Relaxed structures from a DFT study of H2O adsorbed on Ru(0001) precovered with 1.9 (Cp) per nm²

They can include metastable forms and reference structures, such as a clean host or a free molecule. Learned potentials proposed many of the starting structures, and made any amorphous part.

A slab (C15H17ORu100), relaxed in rev-vdW-DF2 with the first 50 atoms held:
133
Lattice="13.5531 0 0 -6.7765 11.7373 0 0 0 22.5" pbc="T T F"
Ru 0 1.565 6
Ru 2.711 1.565 6
Ru 5.421 1.565 6
Ru 8.132 1.565 6
Ru 10.842 1.565 6
Ru -1.355 3.912 6
Ru 1.355 3.912 6
Ru 4.066 3.912 6
Ru 6.777 3.912 6
Ru 9.487 3.912 6
Ru -2.711 6.26 6
Ru 0 6.26 6
Ru 2.711 6.26 6
Ru 5.421 6.26 6
Ru 8.132 6.26 6
Ru -4.066 8.607 6
Ru -1.355 8.607 6
Ru 1.355 8.607 6
Ru 4.066 8.607 6
Ru 6.776 8.607 6
Ru -5.421 10.955 6
Ru -2.711 10.955 6
Ru 0 10.955 6
Ru 2.711 10.955 6
Ru 5.421 10.955 6
Ru 1.355 0.782 8.138
Ru 4.066 0.782 8.138
Ru 6.777 0.782 8.138
Ru 9.487 0.782 8.138
Ru 12.198 0.782 8.138
Ru 0 3.13 8.138
Ru 2.711 3.13 8.138
Ru 5.421 3.13 8.138
Ru 8.132 3.13 8.138
Ru 10.843 3.13 8.138
Ru -1.355 5.477 8.138
Ru 1.355 5.477 8.138
Ru 4.066 5.477 8.138
Ru 6.777 5.477 8.138
Ru 9.487 5.477 8.138
Ru -2.711 7.825 8.138
Ru 0 7.825 8.138
Ru 2.711 7.825 8.138
Ru 5.421 7.825 8.138
Ru 8.132 7.825 8.138
Ru -4.066 10.172 8.138
Ru -1.355 10.172 8.138
Ru 1.355 10.172 8.138
Ru 4.066 10.172 8.138
Ru 6.777 10.172 8.138
Ru 5.425 6.255 10.242
Ru 0.003 1.567 10.271
Ru 2.708 1.561 10.276
Ru 5.416 1.564 10.29
Ru 8.127 1.571 10.272
Ru 10.847 1.568 10.261
Ru -1.358 3.908 10.275
Ru 1.358 3.918 10.284
Ru 4.065 3.912 10.269
Ru 6.774 3.911 10.277
Ru 9.483 3.91 10.282
Ru -2.708 6.256 10.253
Ru -0.005 6.262 10.269
Ru 2.711 6.26 10.261
Ru 8.137 6.266 10.276
Ru -4.056 8.614 10.261
Ru -1.363 8.605 10.273
Ru 1.352 8.608 10.285
Ru 4.062 8.605 10.282
Ru 6.776 8.612 10.282
Ru -5.428 10.963 10.261
Ru -2.715 10.955 10.262
Ru -0.005 10.958 10.286
Ru 2.709 10.961 10.269
Ru 5.421 10.961 10.283
Ru 1.377 0.807 12.335
Ru 4.045 0.802 12.329
Ru 0.048 3.143 12.327
Ru 2.709 3.104 12.336
Ru 5.417 3.124 12.331
Ru 8.084 3.168 12.332
Ru 6.799 5.443 12.326
Ru -1.319 5.484 12.325
Ru 1.32 5.476 12.327
Ru 9.496 5.467 12.323
Ru -0.012 7.827 12.328
Ru 8.135 7.825 12.333
Ru -1.328 10.177 12.318
Ru 1.324 10.163 12.321
Ru 4.07 10.168 12.312
Ru 6.782 10.215 12.317
Ru 6.764 0.789 12.364
Ru 9.492 0.771 12.363
Ru 12.21 0.782 12.437
Ru 10.858 3.149 12.356
Ru 4.066 5.469 12.359
Ru -2.695 7.815 12.419
Ru 2.683 7.846 12.433
Ru 5.416 7.833 12.371
Ru -4.06 10.189 12.423
C 9.715 2.076 14.446
C 5.112 6.566 14.436
C 11.416 0.46 14.55
C 9.951 0.652 14.501
C 12.037 1.753 14.54
C 10.988 2.782 14.483
C 3.825 5.885 14.475
C 2.796 6.937 14.52
C -3.753 7.407 14.488
C 4.908 8.001 14.484
C 8.446 7.978 14.453
C 3.444 8.22 14.523
C -2.79 8.471 14.547
C -4.936 9.435 14.485
C -3.533 9.749 14.546
O 6.682 0.767 14.72
H 5.859 1.306 14.746
H 8.764 2.531 14.738
H 6.037 6.072 14.747
H -0.406 11.571 14.747
H -3.555 6.392 14.839
H -5.715 10.116 14.837
H -0.515 1.953 14.926
H 1.796 6.762 14.918
H 11.102 3.744 14.989
H 3.698 4.93 14.989
H 7.632 7.497 14.999
H -1.8 8.365 14.992
H 5.605 8.673 14.991
H 2.993 9.115 14.957
H -3.147 10.657 15.01
H 5.101 11.311 14.986
H 2.472 11.704 14.977

A slab (C15H17ORu100), relaxed in rev-vdW-DF2 with the first 50 atoms held:
133
Lattice="13.5531 0 0 -6.7765 11.7373 0 0 0 22.5" pbc="T T F"
Ru 0 1.565 6
Ru 2.711 1.565 6
Ru 5.421 1.565 6
Ru 8.132 1.565 6
Ru 10.842 1.565 6
Ru -1.355 3.912 6
Ru 1.355 3.912 6
Ru 4.066 3.912 6
Ru 6.777 3.912 6
Ru 9.487 3.912 6
Ru -2.711 6.26 6
Ru 0 6.26 6
Ru 2.711 6.26 6
Ru 5.421 6.26 6
Ru 8.132 6.26 6
Ru -4.066 8.607 6
Ru -1.355 8.607 6
Ru 1.355 8.607 6
Ru 4.066 8.607 6
Ru 6.776 8.607 6
Ru -5.421 10.955 6
Ru -2.711 10.955 6
Ru 0 10.955 6
Ru 2.711 10.955 6
Ru 5.421 10.955 6
Ru 1.355 0.782 8.138
Ru 4.066 0.782 8.138
Ru 6.777 0.782 8.138
Ru 9.487 0.782 8.138
Ru 12.198 0.782 8.138
Ru 0 3.13 8.138
Ru 2.711 3.13 8.138
Ru 5.421 3.13 8.138
Ru 8.132 3.13 8.138
Ru 10.843 3.13 8.138
Ru -1.355 5.477 8.138
Ru 1.355 5.477 8.138
Ru 4.066 5.477 8.138
Ru 6.777 5.477 8.138
Ru 9.487 5.477 8.138
Ru -2.711 7.825 8.138
Ru 0 7.825 8.138
Ru 2.711 7.825 8.138
Ru 5.421 7.825 8.138
Ru 8.132 7.825 8.138
Ru -4.066 10.172 8.138
Ru -1.355 10.172 8.138
Ru 1.355 10.172 8.138
Ru 4.066 10.172 8.138
Ru 6.777 10.172 8.138
Ru 1.36 8.603 10.243
Ru -0.005 1.568 10.261
Ru 2.713 1.569 10.282
Ru 5.414 1.565 10.265
Ru 8.127 1.573 10.289
Ru 10.841 1.57 10.273
Ru -1.355 3.908 10.282
Ru 1.353 3.91 10.283
Ru 4.063 3.913 10.265
Ru 6.773 3.916 10.262
Ru 9.489 3.921 10.277
Ru -2.708 6.263 10.28
Ru -0.001 6.257 10.263
Ru 2.71 6.259 10.28
Ru 5.426 6.254 10.285
Ru 8.138 6.26 10.268
Ru -4.073 8.612 10.269
Ru -1.356 8.608 10.255
Ru 4.071 8.608 10.274
Ru 6.779 8.602 10.253
Ru -5.431 10.951 10.274
Ru -2.714 10.957 10.286
Ru -0.005 10.951 10.286
Ru 2.712 10.956 10.288
Ru 5.43 10.96 10.262
Ru 1.386 0.808 12.32
Ru 4.025 0.794 12.327
Ru 6.763 0.777 12.313
Ru 9.481 0.806 12.313
Ru 2.691 3.13 12.339
Ru 0.026 3.151 12.328
Ru -1.352 5.472 12.324
Ru 1.362 5.456 12.334
Ru 4.018 5.495 12.324
Ru 9.533 5.522 12.336
Ru -2.744 7.821 12.33
Ru -0.001 7.814 12.347
Ru 2.731 7.793 12.326
Ru 5.426 7.805 12.324
Ru 8.168 7.837 12.326
Ru -4.077 10.173 12.325
Ru 4.069 10.175 12.34
Ru 12.211 0.784 12.423
Ru 5.408 3.125 12.434
Ru 8.125 3.126 12.361
Ru 10.863 3.149 12.363
Ru 6.764 5.497 12.367
Ru -1.383 10.189 12.43
Ru 1.351 10.181 12.382
Ru 6.795 10.161 12.4
C 7.828 4.512 14.447
C 1.087 8.984 14.437
C 11.427 0.128 14.504
C 12.852 0.314 14.544
C 6.244 2.785 14.539
C 7.693 3.069 14.492
C 5.533 4.031 14.539
C 6.515 5.129 14.49
C -0.162 8.227 14.463
C -1.247 9.218 14.508
C 5.654 9.742 14.468
C 0.799 10.402 14.495
C 4.359 10.422 14.46
C -0.677 10.537 14.528
C 6.711 10.718 14.529
H 10.97 4.323 14.635
H -1.576 3.168 14.742
O 11.009 3.339 14.727
H 8.734 5.045 14.751
H 2.033 8.537 14.756
H 5.772 8.705 14.793
H 10.714 0.862 14.885
H 4.528 4.157 14.943
H -2.241 8.983 14.893
H -0.203 1.177 14.987
H 5.837 1.867 14.963
H 8.432 2.44 14.992
H 6.342 6.081 14.995
H -0.235 7.27 14.985
H 3.514 10.007 15.012
H -5.87 10.527 14.984
H 1.457 11.121 14.988
H -1.182 11.391 14.982

A slab (C15H17ORu100), relaxed in rev-vdW-DF2 with the first 50 atoms held:
133
Lattice="13.5531 0 0 -6.7765 11.7373 0 0 0 22.5" pbc="T T F"
Ru 0 1.565 6
Ru 2.711 1.565 6
Ru 5.421 1.565 6
Ru 8.132 1.565 6
Ru 10.842 1.565 6
Ru -1.355 3.912 6
Ru 1.355 3.912 6
Ru 4.066 3.912 6
Ru 6.777 3.912 6
Ru 9.487 3.912 6
Ru -2.711 6.26 6
Ru 0 6.26 6
Ru 2.711 6.26 6
Ru 5.421 6.26 6
Ru 8.132 6.26 6
Ru -4.066 8.607 6
Ru -1.355 8.607 6
Ru 1.355 8.607 6
Ru 4.066 8.607 6
Ru 6.776 8.607 6
Ru -5.421 10.955 6
Ru -2.711 10.955 6
Ru 0 10.955 6
Ru 2.711 10.955 6
Ru 5.421 10.955 6
Ru 1.355 0.782 8.138
Ru 4.066 0.782 8.138
Ru 6.777 0.782 8.138
Ru 9.487 0.782 8.138
Ru 12.198 0.782 8.138
Ru 0 3.13 8.138
Ru 2.711 3.13 8.138
Ru 5.421 3.13 8.138
Ru 8.132 3.13 8.138
Ru 10.843 3.13 8.138
Ru -1.355 5.477 8.138
Ru 1.355 5.477 8.138
Ru 4.066 5.477 8.138
Ru 6.777 5.477 8.138
Ru 9.487 5.477 8.138
Ru -2.711 7.825 8.138
Ru 0 7.825 8.138
Ru 2.711 7.825 8.138
Ru 5.421 7.825 8.138
Ru 8.132 7.825 8.138
Ru -4.066 10.172 8.138
Ru -1.355 10.172 8.138
Ru 1.355 10.172 8.138
Ru 4.066 10.172 8.138
Ru 6.777 10.172 8.138
Ru 1.36 8.603 10.243
Ru -0.004 1.569 10.259
Ru 2.713 1.569 10.282
Ru 5.414 1.564 10.265
Ru 8.127 1.572 10.289
Ru 10.841 1.57 10.274
Ru -1.354 3.908 10.281
Ru 1.353 3.91 10.283
Ru 4.064 3.912 10.266
Ru 6.773 3.917 10.262
Ru 9.488 3.922 10.278
Ru -2.708 6.264 10.279
Ru -0.001 6.257 10.263
Ru 2.711 6.26 10.28
Ru 5.427 6.254 10.285
Ru 8.138 6.261 10.267
Ru -4.073 8.612 10.268
Ru -1.356 8.608 10.255
Ru 4.071 8.608 10.274
Ru 6.779 8.602 10.253
Ru -5.431 10.951 10.274
Ru -2.714 10.957 10.286
Ru -0.005 10.95 10.286
Ru 2.712 10.956 10.289
Ru 5.43 10.96 10.262
Ru 1.386 0.809 12.32
Ru 4.024 0.793 12.327
Ru 6.762 0.777 12.313
Ru 9.482 0.805 12.313
Ru 2.692 3.131 12.339
Ru 0.027 3.152 12.327
Ru -1.352 5.473 12.324
Ru 1.363 5.457 12.334
Ru 4.02 5.496 12.323
Ru 9.531 5.526 12.335
Ru -2.744 7.821 12.33
Ru -0.001 7.814 12.344
Ru 2.731 7.795 12.326
Ru 5.427 7.806 12.324
Ru 8.167 7.838 12.327
Ru -4.077 10.173 12.324
Ru 4.07 10.177 12.343
Ru 12.211 0.786 12.422
Ru 5.409 3.125 12.434
Ru 8.126 3.127 12.354
Ru 10.863 3.15 12.363
Ru 6.764 5.497 12.374
Ru -1.382 10.19 12.429
Ru 1.352 10.182 12.386
Ru 6.795 10.162 12.401
C 1.103 9.008 14.441
C 11.439 0.144 14.505
C 12.864 0.324 14.543
C 6.279 2.774 14.534
C 7.717 3.107 14.485
C 5.523 3.992 14.543
C 7.799 4.558 14.45
C 6.468 5.125 14.499
C -0.133 8.228 14.46
C -1.234 9.201 14.505
C 5.658 9.754 14.471
C 0.79 10.419 14.499
C 4.365 10.439 14.462
C -0.688 10.53 14.53
C 6.719 10.726 14.528
H 10.921 4.332 14.636
H -1.57 3.227 14.736
O 11.007 3.352 14.725
H 8.687 5.119 14.755
H 2.055 8.577 14.761
H 5.773 8.717 14.798
H 10.73 0.881 14.887
H 5.906 1.837 14.949
H -2.226 8.948 14.884
H -0.188 1.188 14.98
H 8.475 2.506 14.991
H 4.518 4.08 14.956
H 6.257 6.074 14.995
H -0.191 7.271 14.984
H 3.52 10.029 15.018
H -5.862 10.532 14.982
H 1.436 11.152 14.986
H -1.209 11.372 14.987

A slab (C15H17ORu100), relaxed in rev-vdW-DF2 with the first 50 atoms held:
133
Lattice="13.5531 0 0 -6.7765 11.7373 0 0 0 22.5" pbc="T T F"
Ru 0 1.565 6
Ru 2.711 1.565 6
Ru 5.421 1.565 6
Ru 8.132 1.565 6
Ru 10.842 1.565 6
Ru -1.355 3.912 6
Ru 1.355 3.912 6
Ru 4.066 3.912 6
Ru 6.777 3.912 6
Ru 9.487 3.912 6
Ru -2.711 6.26 6
Ru 0 6.26 6
Ru 2.711 6.26 6
Ru 5.421 6.26 6
Ru 8.132 6.26 6
Ru -4.066 8.607 6
Ru -1.355 8.607 6
Ru 1.355 8.607 6
Ru 4.066 8.607 6
Ru 6.776 8.607 6
Ru -5.421 10.955 6
Ru -2.711 10.955 6
Ru 0 10.955 6
Ru 2.711 10.955 6
Ru 5.421 10.955 6
Ru 1.355 0.782 8.138
Ru 4.066 0.782 8.138
Ru 6.777 0.782 8.138
Ru 9.487 0.782 8.138
Ru 12.198 0.782 8.138
Ru 0 3.13 8.138
Ru 2.711 3.13 8.138
Ru 5.421 3.13 8.138
Ru 8.132 3.13 8.138
Ru 10.843 3.13 8.138
Ru -1.355 5.477 8.138
Ru 1.355 5.477 8.138
Ru 4.066 5.477 8.138
Ru 6.777 5.477 8.138
Ru 9.487 5.477 8.138
Ru -2.711 7.825 8.138
Ru 0 7.825 8.138
Ru 2.711 7.825 8.138
Ru 5.421 7.825 8.138
Ru 8.132 7.825 8.138
Ru -4.066 10.172 8.138
Ru -1.355 10.172 8.138
Ru 1.355 10.172 8.138
Ru 4.066 10.172 8.138
Ru 6.777 10.172 8.138
Ru 0.003 10.951 10.241
Ru -0.007 1.561 10.272
Ru 2.708 1.566 10.285
Ru 5.418 1.561 10.286
Ru 8.13 1.567 10.285
Ru 10.851 1.568 10.261
Ru -1.361 3.913 10.269
Ru 1.357 3.917 10.282
Ru 4.06 3.913 10.267
Ru 6.77 3.922 10.291
Ru 9.481 3.922 10.259
Ru -2.714 6.257 10.275
Ru 0 6.258 10.285
Ru 2.707 6.257 10.262
Ru 5.419 6.264 10.262
Ru 8.138 6.268 10.269
Ru -4.06 8.613 10.286
Ru -1.356 8.605 10.268
Ru 1.355 8.604 10.282
Ru 4.072 8.601 10.285
Ru 6.78 8.608 10.27
Ru -5.429 10.959 10.271
Ru -2.71 10.953 10.258
Ru 2.716 10.961 10.279
Ru 5.427 10.953 10.253
Ru 1.341 0.783 12.326
Ru 9.498 0.778 12.343
Ru 0.035 3.149 12.32
Ru 2.671 3.142 12.328
Ru 5.412 3.124 12.314
Ru 8.135 3.168 12.318
Ru -1.353 5.497 12.332
Ru 1.337 5.477 12.341
Ru 9.515 5.504 12.333
Ru -2.715 7.796 12.334
Ru 0.009 7.803 12.337
Ru 2.662 7.838 12.324
Ru 8.182 7.848 12.338
Ru 1.377 10.141 12.324
Ru -4.103 10.171 12.329
Ru 4.074 10.156 12.319
Ru 6.807 10.188 12.329
Ru 4.037 0.799 12.427
Ru 6.77 0.788 12.382
Ru 12.21 0.774 12.428
Ru 10.846 3.15 12.399
Ru 4.057 5.472 12.433
Ru 6.789 5.472 12.373
Ru 5.412 7.843 12.366
Ru -1.354 10.162 12.353
C 11.231 0.425 14.521
C 9.846 0.916 14.469
C 6.21 0.989 14.495
C 4.737 1.149 14.526
C 12.127 1.545 14.55
C 9.933 2.377 14.466
C 11.315 2.779 14.525
C 4.88 5.135 14.541
C 6.336 5.383 14.501
C 4.206 6.4 14.537
C 6.512 6.821 14.456
C 5.214 7.473 14.494
C -1.559 10.57 14.47
C -0.3 11.305 14.45
C -2.63 11.577 14.509
H 2.482 9.297 14.626
H 9.11 3.02 14.794
H 7.439 7.32 14.754
H 0.637 10.851 14.787
H 3.203 6.552 14.936
H 4.702 11.172 14.905
H -3.628 11.36 14.894
H 9.063 0.39 15.017
H -0.425 1.51 14.978
H 6.88 1.692 14.995
H 4.245 2.013 14.974
H -1.902 3.712 14.978
H 4.447 4.231 14.971
H 7.052 4.728 15
H 5.053 8.424 15.004
H -1.653 9.612 14.986
O 2.488 9.474 15.602
H 1.912 8.778 15.964
